Simulation summary

Q: What does GGA-PBEsol give for a neutral missing yttrium atom (V_Y) (next to 3 Bi and 3 Te) in Y8SiBi3Te4 (space group R-3m) (32 atoms per supercell, pure elements as reference)?
A: The formation energy is 1.91 eV.

Q: What does r2SCAN meta-GGA give for a neutral missing lanthanum atom (V_La) (8-fold site) in La8SiBi5 (space group I-4) (28 atoms per supercell, pure elements as reference)?
A: The formation energy is 1.76 eV.

Task: estimate the r2SCAN meta-GGA result for the neutral carbon interstitial (C_i) in Ti3Mo3Al2 (space group R32) (32 atoms per supercell, pure elements as reference).
Answer: formation energy 0.71 eV

Task: estimate the optB88-vdW result for a neutral Sr vacancy in SrLa2InN (space group P4/mmm) (30-atom cell, from the pure elements) (remark: doubtful: it includes the strain energy of another functional's geometry).
Answer: formation energy 2.38 eV